Calculated properties

tetragonal NbRh2Al3 [P4/mmm, #123], +2% biaxial strain in the (001) plane by LDA => lowest optical phonon at the zone centre (negative if imaginary) 112.5 cm⁻¹
Ba2LaTaO6 [C2/m], -2% biaxial strain in the (001) plane by r²SCAN => lowest optical phonon at the zone centre (negative if imaginary) 84.34 cm⁻¹, mean electronic relative permittivity 4.337, long-wavelength refractive index (mean over directions) 2.083
Be3Zn3S4Te2 [P3m1] by PBEsol => lowest optical phonon at the zone centre (negative if imaginary) 40.06 cm⁻¹, mean electronic relative permittivity 6.549, mean lattice thermal conductivity at 300 K 18.13 W/(m K), lattice thermal conductivity across the c axis at 300 K 21.02 W/(m K), mean lattice thermal conductivity at 300 K with a single isotope of each element 19.45 W/(m K), long-wavelength refractive index (mean over directions) 2.559
monoclinic Sr2Cd4AlInSi2 [C2, #5], on the lattice of Sr2Zn4AlInSi2 by PBEsol => lowest optical phonon at the zone centre (negative if imaginary) 55.84 cm⁻¹
tetragonal In2Ga2BAs5 [I-4m2, #119] by GFN1-xTB (tight binding) => lowest optical phonon at the zone centre (negative if imaginary) -31.03 cm⁻¹
cubic TaNiSi [F-43m, #216], -1% biaxial strain in the (001) plane by MACE-MPA-0 (machine-learned potential) => lowest optical phonon at the zone centre (negative if imaginary) 191.3 cm⁻¹
orthorhombic SrPbO2 [Pmmn, #59] by MACE-MPA-0 (machine-learned potential) (remark: doubtful: it relaxed to a cell whose proportions differ from the given one's by over 8%) => lowest optical phonon at the zone centre (negative if imaginary) 21.18 cm⁻¹
rhombohedral AuSn2 [R-3m, #166] by PBEsol => lowest optical phonon at the zone centre (negative if imaginary) 98.98 cm⁻¹
Lu4N3 [I4/mmm] by SevenNet-0 (machine-learned potential) => lowest optical phonon at the zone centre (negative if imaginary) 105.0 cm⁻¹
rhombohedral Mg7Se3Te4 [R3m, #160] by r²SCAN => lowest optical phonon at the zone centre (negative if imaginary) 22.50 cm⁻¹
tetragonal CsZn4P2As [P4/mmm, #123] by r²SCAN => lowest optical phonon at the zone centre (negative if imaginary) 45.02 cm⁻¹
CaMg3Ta2N6 [P1] by PBEsol => lowest optical phonon at the zone centre (negative if imaginary) 132.7 cm⁻¹, mean electronic relative permittivity 5.391, long-wavelength refractive index (mean over directions) 2.322